r2SCAN meta-GGA gives Ca5LaN4 in C2/m a unit-cell parameter a of 15.61 Å, a unit cell dimension b of 3.635 Å, a cell length c of 7.394 Å, a ρ_calc of 3.198 g/cm^3, an average nearest-neighbor distance ⟨dNN⟩ of 2.437 Å and a lattice angle β of the conventional cell of 101.9 °.

DFT (PBEsol) gives a nanosheet of CoCl3 a unit-cell parameter a of 5.682 Å and a distance between the outermost atomic planes of 2.489 Å.

r2SCAN meta-GGA predicts that BeZn3O4 in Pmn21 has a unit-cell parameter a of 6.163 Å, a unit cell dimension b of 5.350 Å and a cell length c of 5.011 Å.

r²SCAN+D3(BJ) predicts that Hf3Zr2S2Se8 in Cm has a unit-cell parameter a of 23.05 Å, a unit cell dimension b of 3.742 Å, a cell length c of 8.908 Å, a ρ_calc of 6.302 g/cm^3, an average nearest-neighbor distance ⟨dNN⟩ of 2.620 Å and a lattice angle β of the conventional cell of 104.1 °.

r2SCAN meta-GGA gives P substituting for Se (site 2 of 2) in Y4InSe3 in I4/mmm (1 in 15) a unit-cell parameter a of 5.890 Å, a cell length c of 11.79 Å, a doped-site bond distance d_avg, averaged over the 6 nearest neighbours of 2.838 Å and a volume change per atom of -0.172 %.

r2SCAN meta-GGA predicts that Be replacing Ir in CoSb2-type IrN2 (substituted fraction x = 1/12) has a unit-cell parameter a of 4.838 Å, a unit cell dimension b of 4.865 Å, a cell length c of 4.867 Å, a doped-site bond distance d_avg, averaged over the 6 nearest neighbours of 2.077 Å and a volume change per atom of -0.934 %.

r2SCAN meta-GGA predicts that Zn replacing Cu in Cu2CdSiS4 in Pmn21 (substituted fraction x = 1/8) has a unit-cell parameter a of 7.820 Å, a unit cell dimension b of 6.390 Å, a cell length c of 6.224 Å, a doped-site bond distance d_avg, averaged over the 4 nearest neighbours of 2.353 Å and a volume change per atom of 1.706 %.

r2SCAN meta-GGA predicts that Cu2RhAl3 in P4/mmm has a unit-cell parameter a of 3.009 Å, a cell length c of 8.644 Å, a ρ_calc of 6.597 g/cm^3, an average nearest-neighbor distance ⟨dNN⟩ of 2.566 Å and an average bond length from Al to its 14 closest atoms of 2.740 Å.

DFT (PBEsol) gives Se replacing S (next to 1 Cu and 1 S) in CsCuS4 in P212121 (substituted fraction x = 1/32) a unit-cell parameter a of 5.173 Å, a unit cell dimension b of 8.750 Å, a cell length c of 13.55 Å, a doped-site bond distance d_avg, averaged over the 2 nearest neighbours of 2.314 Å and a volume change per atom of 0.369 %.

r2SCAN meta-GGA gives P replacing C (next to 3 Ta and 3 V) in TaNbVC2 in R3m (substituted fraction x = 1/14) a unit-cell parameter a of 3.126 Å, a cell length c of 21.71 Å, a doped-site bond distance d_avg, averaged over the 6 nearest neighbours of 2.331 Å and a volume change per atom of 2.454 %.

HSE06+D3 predicts that Sn2PtS4Se2 in Cm has a unit-cell parameter a of 18.89 Å, a unit cell dimension b of 3.658 Å, a cell length c of 5.982 Å, a ρ_calc of 5.774 g/cm^3, an average nearest-neighbor distance ⟨dNN⟩ of 2.484 Å and a lattice angle β of the conventional cell of 90.90 °.

r2SCAN meta-GGA predicts that CdAuSn in F-43m has a unit-cell parameter a of 6.557 Å, a ρ_calc of 10.09 g/cm^3, an average nearest-neighbor distance ⟨dNN⟩ of 2.839 Å and an average bond length from Sn to its 4 closest atoms of 2.839 Å.

r2SCAN meta-GGA gives BeZnGe2As4 in I-42m a unit-cell parameter a of 5.536 Å, a cell length c of 10.99 Å, a ρ_calc of 5.121 g/cm^3, an average nearest-neighbor distance ⟨dNN⟩ of 2.321 Å and a minimum distance between any two atoms of 2.248 Å.

r2SCAN meta-GGA predicts that Li replacing Zn in LaPt4Zn in Cmmm (substituted fraction x = 1/6) has a unit-cell parameter a of 5.526 Å, a unit cell dimension b of 8.932 Å, a cell length c of 4.437 Å, a doped-site bond distance d_avg, averaged over the 8 nearest neighbours of 2.653 Å and a volume change per atom of -0.194 %.

DFT (PBEsol) gives a (001) film of CrRh2 (about 11 Å thick) a unit-cell parameter a of 3.714 Å, a unit cell dimension b of 3.714 Å, an average nearest-neighbor distance ⟨dNN⟩ of 2.598 Å and a distance between the outermost atomic planes of 9.412 Å.

r2SCAN meta-GGA gives Fe6AlGe in P-6m2 a unit-cell parameter a of 5.170 Å and a cell length c of 4.229 Å.

r2SCAN meta-GGA predicts that W replacing Cr (site 2 of 2) in ScAgCr2O8 in I-4m2 (substituted fraction x = 1/6) has a unit-cell parameter a of 7.011 Å, a cell length c of 6.146 Å, a doped-site bond distance d_avg, averaged over the 4 nearest neighbours of 1.776 Å and a volume change per atom of 2.081 %.

r2SCAN meta-GGA gives Ba2AuP in R3m a unit-cell parameter a of 4.632 Å and a cell length c of 23.82 Å.

r2SCAN meta-GGA predicts that La2Ag3Cu in Pmm2 has a unit-cell parameter a of 3.827 Å, a unit cell dimension b of 4.653 Å, a cell length c of 8.053 Å, a ρ_calc of 7.700 g/cm^3, an average nearest-neighbor distance ⟨dNN⟩ of 2.831 Å and an average bond length from Cu to its 3 closest atoms of 2.627 Å.

r2SCAN meta-GGA gives Ta replacing Mo in TiVMo2O10 in P4 (substituted fraction x = 1/4) a unit-cell parameter a of 6.719 Å, a cell length c of 4.086 Å, a doped-site bond distance d_avg, averaged over the 4 nearest neighbours of 1.850 Å and a volume change per atom of 0.583 %.

DFT (PBEsol) gives EuZnAl3 in F222 a unit-cell parameter a of 5.937 Å, a unit cell dimension b of 5.958 Å, a cell length c of 11.15 Å, a ρ_calc of 5.022 g/cm^3, an average nearest-neighbor distance ⟨dNN⟩ of 2.695 Å and an average bond length from Zn to its 8 closest atoms of 2.785 Å.

r2SCAN meta-GGA gives RaCoO6At in P312 a unit-cell parameter a of 5.192 Å and a cell length c of 6.050 Å.

r2SCAN meta-GGA predicts that Te replacing Se in Cd2OSe in Pnma (doped with 25% tellurium) has a unit-cell parameter a of 6.181 Å, a unit cell dimension b of 3.854 Å, a cell length c of 14.07 Å, a doped-site bond distance d_avg, averaged over the 5 nearest neighbours of 2.942 Å and a volume change per atom of 3.103 %.

r2SCAN meta-GGA gives Pb substituting for Al (10-fold site) in LaMn4Al8 in C2/m (1 in 16) (remark: not the ground state) a unit-cell parameter a of 10.53 Å, a unit cell dimension b of 9.054 Å, a cell length c of 5.282 Å, a doped-site bond distance d_avg, averaged over the 10 nearest neighbours of 2.895 Å and a volume change per atom of 3.249 %.